- GaAlN2 in P3m1, neutral N vacancy (next to 3 Al and 1 Ga), 36-atom cell, from the pure elements: PBEsol defect formation energy 5.52 eV
- silicon diselenide (SiSe₂) in Ibam, neutral antisite Se on the Si sublattice, Si-rich limit, 36-atom supercell: PBE+D3(BJ) defect formation energy 3.18 eV
- Be₄CuZn in F4̄3m, neutral Cu monovacancy, relative to the pure elements, supercell of 48 atoms: PBEsol (remark: doubtful: it includes the strain energy of another functional's geometry) defect formation energy 2.41 eV
- TiSnS₂Se₂ in P3m1, neutral antisite S on the Sn sublattice, relative to the pure elements, supercell of 24 atoms: rev-vdW-DF2 defect formation energy 1.95 eV
- MoSSe in P6̄m2, neutral antisite Mo on the Se sublattice, relative to the pure elements, supercell of 24 atoms: LDA (remark: doubtful: it includes the strain energy of another functional's geometry) defect formation energy 5.27 eV
- M-type lutetium tantalate, neutral O monovacancy (4-fold site), relative to the pure elements, supercell of 24 atoms: MACE-MPA-0 (machine-learned potential) defect formation energy 6.11 eV
- Ge₂SiN₄ in R3m, neutral N monovacancy (site 3 of 4), relative to the pure elements, supercell of 28 atoms: MACE-MPA-0+D3(BJ) (machine-learned potential) defect formation energy 3.96 eV
- germanium nitride (Ge₃N₄) in I4̄3d, neutral F at an interstitial site, Ge-rich limit, 28-atom supercell: PBE+D3(BJ) (remark: doubtful: it includes the strain energy of another functional's geometry) defect formation energy 1.35 eV